DFT results

trigonal In4GaAlAs6 in P3m1, +1.6% equibiaxial strain in (0001); PET-OMAD-S (machine-learned potential); elastic strain energy: 4.784 meV atom⁻¹; mean in-plane stress σ∥ (positive = tensile): 1.758 GPa
NbZrSi2O8 in I-4m2, -3% biaxial strain in the (110) plane; PET-OMAD-S (machine-learned potential); elastic strain energy: 18.55 meV atom⁻¹; mean in-plane stress σ∥ (positive = tensile): -9.384 GPa
Hf2ZrNb2N5 in I4mm, -0.8% biaxial strain in the (100) plane; PET-MAD-S 1.6 (machine-learned potential); elastic strain energy: 1.815 meV atom⁻¹; mean in-plane stress σ∥ (positive = tensile): -3.252 GPa
tetragonal Cu3Ni in I4/mmm, uniaxially strained by -1% along [100]; PET-MAD-S 1.6 (machine-learned potential); elastic strain energy: 0.291 meV atom⁻¹; uniaxial stress σ (positive in tension): -0.866 GPa
Mg6Zn2CN in P4/mmm, +1.6% biaxial strain in the (100) plane; PET-OMat-S (machine-learned potential); elastic strain energy: 3.413 meV atom⁻¹; mean in-plane stress σ∥ (positive = tensile): 2.011 GPa
monoclinic Sc3InN4 in C2/m, -0.5% equibiaxial strain in (001); PET-OMAD-S+D3(BJ) (machine-learned potential); elastic strain energy: 0.771 meV atom⁻¹; mean in-plane stress σ∥ (positive = tensile): -2.208 GPa
Ge5Si3 in P3m1, +2.4% biaxial strain in the (0001) plane; PET-OMat-S (machine-learned potential); elastic strain energy: 12.86 meV atom⁻¹; mean in-plane stress σ∥ (positive = tensile): 3.624 GPa
monoclinic Be2MgZn2O5 in Cm, -1.5% equibiaxial strain in (001); CHGNet 0.3.0 (machine-learned potential); elastic strain energy: 1.928 meV atom⁻¹; mean in-plane stress σ∥ (positive = tensile): -2.118 GPa